a Si dangling bond (backed by three Si) near the interface of HfSiO4 on Si(001), 0.6 Å into the Si from interface 1, the upper (001) face of Si against HfSiO4, total charge 0, reaction: Si-H + H2O → Si-OH + H2 by HSE (remark: one path at one site in one model; not checked against measurements) → activation energy of the forward reaction 2.18 eV, ETS − EFS 1.51 eV, reaction energy ΔEr (EFS − EIS) 0.67 eV
dangling bond on an N atom bonded to two Si and one Ga, near Si3N4/polar-Al0.25Ga0.75N interfaces, 1.5 Å into the amorphous Si3N4 from interface 1, the metal face, (0001), of Al0.25Ga0.75N against Si3N4, total charge 0, reaction: N-H → bare N + H on a nearby anion by HSE (remark: one path at one site in one model; not checked against measurements) → activation energy of the forward reaction 0.39 eV, ETS − EFS 0.27 eV, reaction energy ΔEr (EFS − EIS) 0.11 eV
ordinary Si–O bond in the vicinity of the interface of amorphous HfO2 on amorphous SiO2, 1.3 Å into the amorphous SiO2 from interface 1, total charge 0, reaction: among the atoms of Si-O + HCl, a step that breaks Cl-H and forms O-H and Si-Cl by HISS (remark: one path at one site in one model; a more direct path may be much lower; more than one step, with one saddle converged; not checked against measurements) → activation energy of the forward reaction 2.79 eV
a Ga dangling bond (backed by two As and one O) near the interface of Al2O3 on cation-terminated In0.5Ga0.5As(001), 0.5 Å into the In0.5Ga0.5As from interface 2, the lower cation-terminated (001) face of In0.5Ga0.5As against Al2O3, total charge 0, reaction: Ga-F + H2O → Ga-OH + HF by r²SCAN (remark: one path at one site in one model; an end point may not be fully relaxed; more than one step, with one saddle converged; the path dips below its start; not checked against measurements) → activation energy of the forward reaction 0.48 eV
Ge dangling bond backed by two Si and one Ge near the interface of SiO2 on relaxed Si0.5Ge0.5(001), 0.5 Å into the Si0.5Ge0.5 from interface 2, total charge 0, reaction: Ge• + HCl → Ge-Cl + H by HISS (remark: one path at one site in one model; a route with other bond changes is lower; the released atom ends up bonded, not free; not checked against measurements) → activation energy of the forward reaction 0.82 eV, ETS − EFS 1.44 eV
dangling bond of O3≡Si• type near the SiO2/Si0.75Ge0.25(001) interface (Si0.75Ge0.25 strained to Si), 3.6 Å into the amorphous SiO2 from interface 2, total charge 0, reaction: Si-H + H2S → Si-SH + H2 by RPBE (remark: one path at one site in one model; not checked against measurements) → activation energy of the forward reaction 1.56 eV
Ga DB backed by three As atoms near the GaAs(110)/HfO2 interface, 1.0 Å into the GaAs from interface 1, the upper (110) face of GaAs against HfO2, total charge +1, reaction: Ga-H + H on an anion → bare Ga + H2 by HSE (remark: one path at one site in one model; the reactants have a lower arrangement; not checked against measurements) → activation energy of the forward reaction 0.55 eV, reaction energy ΔEr (EFS − EIS) 0.20 eV
Ge-centred dangling bond with O₂Ge back-bonds near the interface of GeO2 on Ge(001), model #2, 1.1 Å into the amorphous GeO2 from interface 1, total charge 0, reaction: Ge-H → H in one of that atom's back bonds by r²SCAN (remark: one path at one site in one model; the bonds that change differ from those named; not checked against measurements) → activation energy of the forward reaction 1.67 eV, ETS − EFS 0.93 eV, reaction energy ΔEr (EFS − EIS) 0.73 eV
O vacancy near the interface of SiO2 on the polar faces of 4H-SiC, 5.6 Å into the amorphous SiO2 from interface 2, the C face, (000-1), of 4H-SiC against SiO2, total charge 0, reaction: Si-Si + H2 → Si-H + H-Si by HSE (remark: one path at one site in one model; not checked against measurements) → activation energy of the forward reaction 2.48 eV, ETS − EFS 2.94 eV, reaction energy ΔEr (EFS − EIS) -0.46 eV
a regular Si-Ge bond near the interface of SiO2 on Ge(001), 0.2 Å into the amorphous SiO2 from interface 2, total charge 0, reaction: Si-Ge + H2O → Si-OH + H-Ge by HISS (remark: one path at one site in one model; the bonds that change differ from those named; not checked against measurements) → activation energy of the forward reaction 1.12 eV, ETS − EFS 1.14 eV, reaction energy ΔEr (EFS − EIS) -0.02 eV
V_O near the SiO2/Si(001) interface, 0.1 Å into the Si from interface 1, total charge +1, reaction: Si-H-Si → Si-Si + H on a nearby anion by HSE (remark: one path at one site in one model; more than one step, with one saddle converged; not checked against measurements) → activation energy of the forward reaction 1.39 eV
Ge dangling bond back-bonded to three Ge atoms near the HfO2/Ge(001) interface, 0.7 Å into the Ge from interface 2, the lower (001) face of Ge against HfO2, total charge 0, reaction: Ge-H + H′2 → Ge-H′ + HH′ by HSE (remark: one path at one site in one model; an end point may not be fully relaxed; more than one step, with one saddle converged; the path dips below its start; not checked against measurements) → activation energy of the forward reaction 1.24 eV
non-defective Ga-O bond near the SiO2-on-GaN interface (polar faces), 0.0 Å into the GaN from interface 1, the Ga face, (0001), of GaN against SiO2, total charge 0, reaction: Ga-O + H2 → Ga-H + H-O by r²SCAN (remark: one path at one site in one model; an end point may not be fully relaxed; not checked against measurements) → activation energy of the forward reaction 0.11 eV, ETS − EFS 0.94 eV, reaction energy ΔEr (EFS − EIS) -0.83 eV